Crystal & Space group & Case & Functional & Remark & Result \\
\hline
pair of neutral Tl atoms in vacuum & - & different orbitals for different spins, lowest state found & scalar-relativistic r2SCAN & - & expectation value of S² (1 Å apart) 0.00; expectation value of S² (1.1 Å apart) 0.00; expectation value of S² (1.2 Å apart) 0.00; expectation value of S² (1.3 Å apart) 2.01; expectation value of S² (1.4 Å apart) 2.01; expectation value of S² (1.5 Å apart) 2.01 \\
amorphous InGaZnO4 of low density (4.75 g/cm³) & - & Ga atom (bonded to 4 O at 1.80 to 1.89 Å), defect-free, quenched sample 3 & r2SCAN with semicore states & such values missed their lab check; a learned potential made the glass & quadrupole coupling C_Q of ⁷¹Ga 26.4 MHz \\
GeH$_{4}$ adsorbed at the bare ($\bar{1}$11) face of monoclinic HfO$_{2}$ & - & non-dissociative adsorption, θ = 0.76 nm⁻² & HSE06-D3//r2SCAN+rVV10 & not checked against measurements & adsorption energy (negative if bound) -0.54 eV \\
the reaction PtF6* + SiH3* → PtF5* + SiH3F* on Si-terminated PtSi(011) (axes b < a < c) & - & - & RPBE//rev-vdW-DF2 & no saddle, as the path falls straight to the products; further bonds break past the saddle & energy of the proposed path's top above the separately adsorbed reactants 0.70 eV \\
gas-phase reaction Ti(MeCp)(OtBu)3 → Ti(MeCp)(OH)(OtBu)2 + Me2C=CH2 & - & - & r2SCAN-D4//PBE0-D3(BJ) & not checked against measurements & reaction enthalpy at 298 K 76.5 kJ/mol \\
vacancy–adatom pair (V_Mo with an adjacent H adatom) in isolated single-layer 2H-MoSe$_{2}$ & - & - & r2SCAN+rVV10 & not checked against measurements & binding energy (positive if they attract) (between neutral defects) 2.07 eV \\
gaseous RuCpCl & - & name: chloro(cyclopentadienyl)ruthenium & ωB97X-D3(BJ) & - & Hirshfeld charge on the Ru atom 0.36 e; Hirshfeld charge on the cyclopentadienyl ligand -0.04 e; Hirshfeld charge on the Cl atom -0.32 e \\
diamond cubic Si & Fd$\bar{3}$m, cubic & Fe$_{Si}$ center, charge -1, spin 5/2, about Td symmetry, nucleus: Si with 4 Si at 2.35 to 2.36 Å, 5.94 Å from the atom with the most spin, mean of 12 alike & PBEsol on HSE06 geometries & not a gapped ground state in this method; the isotropic part lacks core polarization & isotropic ²⁹Si hyperfine coupling a -4.12 MHz; axial ²⁹Si hyperfine coupling b (A∥ = a + 2b) -0.62 MHz \\
gas-phase EI fragmentation PtO$_{3}$ + e⁻ → [PtO$_{2}$]⁺ + O + 2e⁻ & - & - & CCSD(T)//ωB97X-D3(BJ) & not checked against measurements; a large triples correction & thermochemical threshold energy at 0 K 14.10 eV \\
the gas-phase dissociative ionization e⁻ + Me-amd → CH3NCCH3 + NMe⁺ (rearranged) + 2 e⁻ & - & parent molecule: the neutral radical of the N,N'-dimethylacetamidinato ligand & r2SCAN-D4//ωB97X-D3(BJ) & not checked against measurements & thermochemical threshold energy at 0 K 10.97 eV \\
an isolated pair of neutral Cu and Cd atoms & - & lowest electronic state found & scalar-relativistic r2SCAN & - & highest occupied orbital energy (0.3 Å apart) -2.71 eV; highest occupied orbital energy (0.35 Å apart) -5.19 eV; highest occupied orbital energy (0.4 Å apart) -6.37 eV; highest occupied orbital energy (0.45 Å apart) -5.49 eV; highest occupied orbital energy (0.5 Å apart) -5.10 eV; highest occupied orbital energy (0.6 Å apart) -4.03 eV \\
β-phase Si$_{3}$N$_{4}$(0001) covered by 6.0 OH and 6.0 NH per nm² & - & reaction O-[C3H9Si]* + HfCl4 → O-HfCl3* + [C3H9Si]Cl at a full inhibitor layer of (dimethylamino)trimethylsilane (bound by SiMe3(NMe2) + H* → SiC3H9* + C2H7N; 2.0 per nm²), 10 Pa gas pressure, 1.50 nm² cell & transition-state theory on ωB97M-V//r2SCAN+rVV10 & not checked against measurements; the slab has a lower form; with estimated vibrations & log10 of the rate constant of the reaction from the adsorbed state in s⁻¹ (250 °C) -3.7 \\